First-principles data

Formula & System & Functional & Remark & Molecular adsorption energy (negative if bound) [eV] \\
\hline
pristine Cu(111) & dicarbonyl(methylcyclopentadienyl)(nitrosyl)molybdenum adsorbed, lateral cell area: 0.88 nm² & optB88-vdW//r²SCAN+rVV10 & not checked against measurements & -0.80 \\
methylated amorphous SiO₂ with 2.8 Si-CH₃/nm² and 1.4 OH/nm² (model of SiOCH) & methanesulfonic acid adsorbed, lateral cell area: 1.45 nm² & r²SCAN+rVV10 & not checked against measurements; one patch of a glass that a learned potential made; the slab may have a lower form & -0.98 \\
β-Si3N4(0001) with 6.0 OH and 6.0 NH per nm² & 3-hexyne adsorbed, 1.50 nm² cell & ωB97M-V//r²SCAN+rVV10 & not checked against measurements; the slab has a lower form & -0.69 \\
bare TiN(100) slab & tricarbonyl(trimethylenemethane)ruthenium adsorbed on a full inhibitor layer of hexafluoroacetylacetone (enol) (bound by Hhfac → C5HO2F6* + ½ H2; 2.8 per nm²), less one molecule per cell,, lateral cell area: 1.78 nm² & r²SCAN+rVV10 & not checked against measurements; its electronic state is in doubt & -0.82 \\
bare W(110) & bis(ethylbenzene)molybdenum adsorbed on a full inhibitor layer of butanal (bound by butanal → C4H7O* + ½ H2; 4.0 per nm²), 1.48 nm² cell & rev-vdW-DF2//r²SCAN+rVV10 & not checked against measurements & -0.67 \\
amorphous Al₂O₃ surface bearing 7.2 OH groups per nm² & Mo(CO)6 adsorbed on a full inhibitor layer of iodoethane (bound by EtI + H* → C2H5* + HI; 4.5 per nm²), lateral cell area: 1.11 nm² & rev-vdW-DF2//r²SCAN+rVV10 & not checked against measurements; one patch of a glass that a learned potential made; the slab has a lower form & -0.49 \\
bare Ru(0001) & tricarbonyl(trimethylenemethane)ruthenium adsorbed on a full inhibitor layer of methanethiol (bound by MeSH → CH3S* + ½ H2; 6.3 per nm²), 1.57 nm² cell & r²SCAN+rVV10 & not checked against measurements & -0.56 \\
amorphous HfO₂ surface bearing 6.7 OH groups per nm² & (cyclopentadienyl)tris(dimethylamido)hafnium adsorbed on a full inhibitor layer of ethanol (bound by EtOH + OH* → C2H5O* + H2O; 5.9 per nm²), lateral cell area: 1.19 nm² & rev-vdW-DF2//r²SCAN+rVV10 & not checked against measurements; one patch of a glass that a learned potential made & -0.70 \\